1. SnSi3 (P3m1), +0.8% biaxial strain in the (0001) plane: DFT (r2SCAN) atomic volume 23.9 Å³ per atom
2. rutile VO2 (P4_2/mnm), -1.2% strain applied along the [001] axis: DFT-PBE average transverse strain 0.355 %
3. hcp Mg, -3.6% biaxial (11-20) strain at constant perpendicular cell length: MEAM (force field) total energy per atom referenced to zero strain 18.04 meV/atom, mean biaxial stress (tension positive) -3.764 GPa
4. ThPt2Si2 (I4/mmm), biaxial ε∥ = -2.4%, (100) plane: DFT (r2SCAN) c-axis lattice parameter 9.668 Å, theoretical density 12.85 g/cm³, ⟨dNN⟩ 2.543 Å, minimum first-shell distance around Th 3.153 Å, distance from thorium to the furthest atom in its first coordination sphere 3.289 Å, (100) out-of-plane strain 2.476 %